According to r2SCAN+rVV10, a surface Ti atom (bonded to 9 Ti, and to 3 C of the adsorbate; 0.2 Å above the adsorbate-free surface's top heavy atom) beside reacted acetylacetone (enol) (split into C5H7O (on Ti), O (on Ti) and H (on Ti)) on clean (0001) surface of titanium (at a coverage of 0.84/nm²) (remark: other products may be lower) has a min. Ti-Ti bond distance of 2.81 angstrom, a length of the longest titanium–titanium bond of 3.14 angstrom, a smallest r(Ti–C) to the adsorbed species of 2.13 angstrom and a longest Ti–C bond length to the adsorbate of 2.41 angstrom.